Simulation summary

Q: What does r²SCAN+D3(BJ) give for MgIn2Ga (F222) (remark: doubtful: it includes the strain energy of another functional's geometry)?
A: The ΔE_mix vs. I4/mmm In₃Ga and I4/mmm Mg₃Ga is -52.12 meV atom⁻¹.